Calculated properties

Calculations on a Ga atom (bonded to 4 O; 3.93 Å from the defect) at an O vacancy holding one H (charge -1; as H on metal; the missing O was bonded to 1 In and 2 Zn; nearest metals Zn at 1.9 Å, In at 2.2 Å, Zn at 2.4 Å, Ga at 3.0 Å and Zn at 3.5 Å) in InGaZnO4 in the amorphous state with HSE06 on r2SCAN geometries (remark: such values missed their lab check; a learned potential made the glass; metals trap two of the electrons, and in HSE06 such forms are almost never as stable as charge +1; the sign means little, as η is near 1) yield a nuclear quadrupole coupling constant C_Q of ⁷¹Ga of -7.3 MHz.